| formula | symmetry | theory | electron band mass [m_e] |
|---|---|---|---|
| Ga2O4Zn | Cmcm | PBEsol+D3 | 0.20 |
| HgS2Zn | Cm | r2SCAN | 0.11 |
| LuCuSnS3 | P21/m | HSE06 | 0.49 |
| CO3Sr | R3m | PBEsol+D3(BJ) | 0.98 |
| Ge2NiPtZr2 | P-4m2 | r2SCAN | 0.76 |
| ZnSiN2 | R3m | vdW-DF-cx | 0.22 |
| HgS2Se2Zn3 | Amm2 | PBEsol | 0.08 |
| Ba3C8Sr | C2 | LDA | 0.51 |